Simulation summary

Q: What does r2SCAN+rVV10 give for a shorted capacitor of wurtzite Al0.67Sc0.33N (0001) between Mo(110) electrodes (8 cation planes thick, ordered alloy with zigzag chains of the rarer cation, bcc Mo strained to fit the film, abrupt single-domain model, polarized from bottom to top, with one N vacancy in the layer of cation plane 7 from the bottom, one per 83 Å², neutral cell, planes counted from the interface that the polarization points away from) (remark: not checked against measurements)?
A: The polar cation–anion offset (out of plane, cation plane no. 7) is 0.53 Å and the polar cation–anion offset (out of plane, cation plane no. 8) is 0.60 Å.

Q: What does binary-encounter-Bethe (BEB) theory on G0W0 levels//ωB97X-D3(BJ) give for gaseous AcOMe (name: methyl acetate) (remark: this method missed its lab check)?
A: The total electron-impact ionization cross section at the peak is 10.8 Å².